First-principles data

PET-OMat-S (machine-learned potential) predicts that PtPdSn8 (C222) (+2% uniaxial strain along [100], other dimensions held) has an energy difference ΔE with respect to the unstrained lattice of 2.538 meV/atom and a uniaxial stress (+ tensile, − compressive) of 1.533 GPa. EAM (force field) gives W3Re (No. 71) (+0.8% axial strain in the [010] direction) an energy difference ΔE with respect to the unstrained lattice of 1.193 meV/atom and a uniaxial stress (+ tensile, − compressive) of 3.185 GPa.